Simulation summary

At the DFT (r2SCAN) level, HoNi4B [P6/mmm, hexagonal] shows a width of the hyperbolic region of 0.00 eV and an average interband ε₂ between 800 and 2500 nm of 46.